Computed values

| formula | symmetry | functional | electron band mass [m0] |
|---|---|---|---|
| BiNbO₄ | P2/c | PBEsol | 1.05 |